HSE06 ΔSCF run on pseudomorphic Si0.5Ge0.5 on Si(001), Ge atom (bonded to 3 Si at 2.40 to 2.66 Å and 1 Ge at 2.44 Å; 3.5 Å from the defect's centre; 0.9 Å into the Si0.5Ge0.5 from the interface) at a Ge vacancy (charge -2; 3.5 Å into the Si0.5Ge0.5 from the interface) in a stack (remark: atoms' shifts narrowly missed their lab check; one small model of the interface) finished: Ge 2p core-level shift relative to the mean binding energy inside defect-free Si₀.₅Ge₀.₅ = -0.89 eV
PBEsol ΔSCF on HSE06 geometries run on HfO₂ film on the Ge(001) substrate, Ge atom (bonded to 1 O at 1.86 Å, 1 Cl at 2.11 Å and 2 Ge at 2.45 to 2.49 Å; bonded to the added Cl; 0.8 Å into the Ge from the interface) at a Ge dangling bond (backed by two Ge and one O) with added Cl (charge 0; 0.1 Å into the amorphous HfO2 from the interface) in a stack (remark: atoms' shifts narrowly missed their lab check; one small model of the interface) finished: Ge 2p XPS chemical shift from the mean binding energy inside the defect-free germanium = 0.94 eV, initial-state Ge 2p CLS vs. the mean line of the defect-free Ge interior = 0.57 eV, final-state relaxation part of the Ge 2p chemical shift vs. the average line inside defect-free germanium = 0.37 eV
PBEsol ΔSCF on r2SCAN geometries run on baddeleyite (ZrO₂), Ge_{Zr}–Mg_{Zr} pair, charge -2, atom: Ge with 6 O at 1.83 to 2.18 Å, part of the defect (remark: such values missed their lab check) finished: Ge 2p BE shift referenced to the germanium-on-zirconium defect with charge 0 = -0.39 eV
PBEsol ΔSCF on HSE06 geometries run on SiO₂ on the (001) surface of relaxed Si₀.₂₅Ge₀.₇₅, Ge atom (bonded to 1 Si at 2.40 Å and 2 Ge at 2.52 to 2.54 Å; 0.0 Å from the defect's centre; 0.3 Å into the Si0.25Ge0.75 from the interface) at a Ge dangling bond (backed by two Ge and one Si) (charge -1; 0.3 Å into the Si0.25Ge0.75 from the interface) in a stack (remark: atoms' shifts narrowly missed their lab check; one small model of the interface; the alloy is an ordered stand-in) finished: Ge 2p core-level shift relative to the mean binding energy inside defect-free Si₀.₂₅Ge₀.₇₅ = -1.04 eV, Ge 2p initial-state shift with respect to the average binding energy in the interior of the Si₀.₂₅Ge₀.₇₅ without the defect = -1.20 eV, ΔE_B(Ge 2p), final-state component, referred to the average line inside the Si₀.₂₅Ge₀.₇₅ in the defect-free structure = 0.16 eV